Formula	Space group	System	Theory	Remark	Result
HfTeSe	P-3m1	+2.25% shear strain between [1-100] and [11-20]	PBE+D3(BJ)	-	mean distance to the nearest neighbour 2.760 Å; shortest distance from Se to its first shell of neighbours 2.669 Å; longest distance from Se to its first shell of neighbours 2.695 Å
HfN$_{2}$OTi	#8	+3.38% shear strain between [100] and [010]	GGA-PBEsol	doubtful: the cells may differ in a second way, such as a distortion that only some of them made, so their differences needn't come from the stated change	mean distance to the nearest neighbour 2.001 Å; shortest distance from Ti to its first shell of neighbours 1.847 Å; longest distance from Ti to its first shell of neighbours 2.288 Å